| Formula | System | Functional | Remark | ¹⁹⁷Au isotropic hyperfine coupling constant [MHz] | ¹⁹⁷Au anisotropic hyperfine coupling b (A$_∥$ = a + 2b) [MHz] |
|---|---|---|---|---|---|
| diamond cubic Si | Ga–Au defect pair (Ga$_{Si}$–Au$_{Si}$), charge +1, spin 1/2, about Cs symmetry, nucleus: Au with 3 Si at 2.42 to 2.44 Å and 1 Ga at 2.64 Å, part of the defect, 2.42 Å from the atom with the most spin | r²SCAN on HSE06 geometries | transition-metal guests' couplings missed their lab check | -46.7 | 15.1 |